First-principles data

Sr3Au3Sn8 (C2/m) | DFT (r2SCAN) | average atomic basin volume of strontium from Bader analysis 20.2 Å³ | average atomic basin volume of gold from Bader analysis 28.6 Å³ | average atomic basin volume of tin from Bader analysis 28.6 Å³
AgF6Fr2Sc (Fm-3m, #225) | DFT (r2SCAN) | average atomic basin volume of francium from Bader analysis 35.2 Å³ | average atomic basin volume of silver from Bader analysis 19.5 Å³ | average atomic basin volume of scandium from Bader analysis 8.1 Å³ | average atomic basin volume of fluorine from Bader analysis 14.7 Å³
KNp3O9 (P1, #1) | r2SCAN+U | average atomic basin volume of potassium from Bader analysis 22.3 Å³ | average atomic basin volume of neptunium from Bader analysis 14.8 Å³ | average atomic basin volume of oxygen from Bader analysis 17.0 Å³
EuGeZn (P6_3/mmc, #194) | DFT (r2SCAN) | average atomic basin volume of europium from Bader analysis 20.9 Å³ | average atomic basin volume of zinc from Bader analysis 19.1 Å³ | average atomic basin volume of germanium from Bader analysis 28.2 Å³
GaO4Ta (Cmmm, #65) | DFT (r2SCAN) | average atomic basin volume of gallium from Bader analysis 7.1 Å³ | average atomic basin volume of tantalum from Bader analysis 8.9 Å³ | average atomic basin volume of oxygen from Bader analysis 12.3 Å³
ZrVO4 (P2/c) | r2SCAN+U | average atomic basin volume of zirconium from Bader analysis 9.7 Å³ | average atomic basin volume of vanadium from Bader analysis 7.1 Å³ | average atomic basin volume of oxygen from Bader analysis 11.4 Å³
Ag2MgInF7 (Imma) | DFT (r2SCAN) | average atomic basin volume of silver from Bader analysis 20.0 Å³ | average atomic basin volume of magnesium from Bader analysis 4.4 Å³ | average atomic basin volume of indium from Bader analysis 11.2 Å³ | average atomic basin volume of fluorine from Bader analysis 14.1 Å³
F8OV2 (P2/c, #13) | r2SCAN+rVV10 | average atomic basin volume of vanadium from Bader analysis 6.1 Å³ | average atomic basin volume of oxygen from Bader analysis 13.9 Å³ | average atomic basin volume of fluorine from Bader analysis 14.4 Å³
CuFe5Pd6 (Immm, #71) | DFT (r2SCAN) | average atomic basin volume of iron from Bader analysis 11.0 Å³ | average atomic basin volume of palladium from Bader analysis 16.2 Å³ | average atomic basin volume of copper from Bader analysis 11.4 Å³
C8H18Cu3N12O6S2 (P-1) | r2SCAN+rVV10 | average atomic basin volume of copper from Bader analysis 10.6 Å³ | average atomic basin volume of carbon from Bader analysis 9.4 Å³ | average atomic basin volume of oxygen from Bader analysis 15.5 Å³ | average atomic basin volume of nitrogen from Bader analysis 13.7 Å³ | average atomic basin volume of hydrogen from Bader analysis 6.5 Å³ | average atomic basin volume of sulfur from Bader analysis 16.6 Å³
KSe3Si (P-1, #2) | r2SCAN+rVV10 | average atomic basin volume of potassium from Bader analysis 22.3 Å³ | average atomic basin volume of silicon from Bader analysis 8.4 Å³ | average atomic basin volume of selenium from Bader analysis 36.7 Å³
Pt9AuAl2 (P4/mmm) | DFT (r2SCAN) | average atomic basin volume of platinum from Bader analysis 17.3 Å³ | average atomic basin volume of gold from Bader analysis 15.8 Å³ | average atomic basin volume of aluminum from Bader analysis 5.0 Å³
AgMg14Sc (P4/mmm, #123) | DFT (r2SCAN) | average atomic basin volume of scandium from Bader analysis 19.0 Å³ | average atomic basin volume of magnesium from Bader analysis 20.6 Å³ | average atomic basin volume of silver from Bader analysis 42.8 Å³
Mg2Ni2Zn (Immm, #71) | DFT (r2SCAN) | average atomic basin volume of magnesium from Bader analysis 6.2 Å³ | average atomic basin volume of nickel from Bader analysis 21.9 Å³ | average atomic basin volume of zinc from Bader analysis 18.0 Å³
Cl2Pa2Rb3Se5 (I4/mmm, #139) | r2SCAN+rVV10 | average atomic basin volume of rubidium from Bader analysis 30.2 Å³ | average atomic basin volume of protactinium from Bader analysis 20.1 Å³ | average atomic basin volume of selenium from Bader analysis 38.3 Å³ | average atomic basin volume of chlorine from Bader analysis 38.4 Å³
Ca2GaGe4Ni3 (P-4m2, #115) | DFT (r2SCAN) | average atomic basin volume of calcium from Bader analysis 13.1 Å³ | average atomic basin volume of nickel from Bader analysis 15.5 Å³ | average atomic basin volume of gallium from Bader analysis 16.4 Å³ | average atomic basin volume of germanium from Bader analysis 19.5 Å³